orthorhombic intermetallic Y3Ir in Cmcm, #63, pressure: 2 GPa by r²SCAN -> density of states within about 0.2 eV of the Fermi energy 0.971 states/eV per atom
monoclinic intermetallic CoRu5Sn6 in C2/m, #12, -1.2% (001) biaxial strain by LDA (remark: doubtful) -> net spin moment 0.11 μB per atom
cubic intermetallic Cd3In in Pm-3m, #221, +2.4% (001) biaxial strain by rSCAN -> density of states within about 0.2 eV of the Fermi energy 0.347 states/eV per atom, average electron speed at the Fermi level 14.02 10⁵ m/s, ⟨σ_∥⟩ (tension positive) 1.924 GPa
hexagonal intermetallic Sc3CoIn in P63/mmc, #194, ε = -2.4% along [1-100], all other strain components zero by r2SCAN-L -> density of states within about 0.2 eV of the Fermi energy 0.922 states/eV per atom